Simulation summary

With r2SCAN+rVV10, we obtain for Ge1 Sb2 Se2 Te2 in R3m, #160 (remark: doubtful: it includes the strain energy of another functional's geometry) a formation energy of 0.00 eV/atom.